r2SCAN+rVV10 predicts that hexafluorobutadiene adsorbed on hydroxylated hexagonal La2O3(0001), with 10.0 OH per nm² (coverage 0.83 per nm², intact) (remark: one of several forms of this termination; the surface is metastable, as it has a lower form; a bond of the surface opens) has a shortest C-La bond length between adsorbate and surface of 2.96 Å, a shortest F-La bond length between adsorbate and surface of 2.68 Å, a shortest C-O bond length between adsorbate and surface of 1.30 Å, a shortest O-H···F hydrogen bond length, from surface H to acceptor F of 1.90 Å, a largest change in C–C bond distance upon adsorption of 0.175 Å and a largest change in C–F bond distance upon adsorption of 0.131 Å.